Simulation summary

HSE06 run on Li2LaGaO4 (I-42m), on the lattice of Li2LaAlO4 finished: softest optical mode frequency at q = 0 (negative if unstable) = 173.6 cm-1
MACE-MPA-0 (machine-learned potential) run on Cd2Sn2SSe3 (Pmm2) finished: softest optical mode frequency at q = 0 (negative if unstable) = -65.05 cm-1
r2SCAN run on orthorhombic indium aluminum arsenide In5AlAs6 (Pmm2) finished: softest optical mode frequency at q = 0 (negative if unstable) = 42.22 cm-1, orientation-averaged phonon thermal conductivity at 300 K = 15.00 W/m·K, average lattice thermal conductivity of the isotopically pure crystal at 300 K = 15.02 W/m·K
PBEsol run on Cd3SSeTe (Imm2) finished: softest optical mode frequency at q = 0 (negative if unstable) = 34.18 cm-1
PBEsol run on chalcopyrite ZnGeAs2, -3% [100] uniaxial strain finished: softest optical mode frequency at q = 0 (negative if unstable) = 64.86 cm-1
HSE12 run on BaPtZn (P63/mmc) finished: softest optical mode frequency at q = 0 (negative if unstable) = 48.01 cm-1
PET-OMAD-S+D3(BJ) (machine-learned potential) run on rhombohedral ScAs3Se6 (R3m) finished: softest optical mode frequency at q = 0 (negative if unstable) = 30.47 cm-1
PBEsol run on Ge13C (I-4m2), -2% biaxial strain in the (001) plane finished: softest optical mode frequency at q = 0 (negative if unstable) = 47.16 cm-1
PBEsol run on tetragonal ordered Mg0.5Cd0.5Se0.5S0.5 (I41md) finished: softest optical mode frequency at q = 0 (negative if unstable) = 51.56 cm-1
r2SCAN run on HfZr4Ag (P4/mmm) finished: softest optical mode frequency at q = 0 (negative if unstable) = 63.00 cm-1
HSE06 run on rhombohedral RbIO3 (R3m) finished: softest optical mode frequency at q = 0 (negative if unstable) = 69.53 cm-1
r2SCAN run on hexagonal ordered CaCuP0.5As0.5 (P-6m2) finished: softest optical mode frequency at q = 0 (negative if unstable) = 91.55 cm-1